DFT results

Compound & Case & Method & Remark & Zn 2p3/2 CLS relative to the substrate component [eV] \\
\hline
am-InGaZnO$_4$ with a surface OH concentration of 6.9 per nm² & surface Zn atom (bonded to 3 O, and to N of the adsorbate; 1.2 Å below the adsorbate-free surface's top heavy atom) beside intact adsorbed pyridine, surface coverage 0.86 nm⁻² & HSE06 ΔSCF on r2SCAN+rVV10 geometries & its lab check passed, but had no case like this; one small patch, and a learned potential made the glass; the surface is metastable, as it has a lower form; a bond of the surface opens & 0.01 \\
ZnO(10$\bar{1}$0) (wurtzite, clean surface) & surface Zn atom (bonded to 3 O, and to O of the adsorbate; 0.1 Å below the adsorbate-free surface's top heavy atom) beside the adsorbed product of the step MoO2Cl2 → MoO2Cl* + Cl*, surface coverage 0.75 nm⁻² & HSE06 ΔSCF on r2SCAN+rVV10 geometries & its lab check passed, but had no case like this; the product may have lower forms & 0.20 \\